Compound & Symmetry & Case & Functional & Remark & Enthalpy of formation [eV/atom] \\
\hline
rhombohedral InGaPAs & R3m, no. 160 & - & PET-OMat-S (machine-learned potential) & - & -0.27 \\
InGa3Se4 & P3m1 & - & DFT-r2SCAN & doubtful: it includes the strain energy of another functional's geometry & -0.66 \\
monoclinic In$_{3}$P$_{2}$As & Cm, no. 8 & - & DFT (LDA) & doubtful: it includes the strain energy of another functional's geometry & -0.20 \\
Ga3AlN4 & C2/m & - & MACE-MPA-0 (machine-learned potential) & - & -0.32 \\
trigonal CaCdSnH$_{2}$ & P3m1, no. 156 & - & DFT-PBEsol & - & -0.24 \\
ZrPtSe$_{2}$Te$_{2}$ & - & free-standing 2D crystal & SCAN & doubtful: it includes the strain energy of another functional's geometry & -0.84 \\
trigonal NaBaGaF$_{6}$ & P312, no. 149 & - & DFT-PBE & - & -3.12 \\
tetragonal NiGa$_{2}$O$_{4}$ & I4/mmm, no. 139 & - & DFT-PBEsol & doubtful & -0.92 \\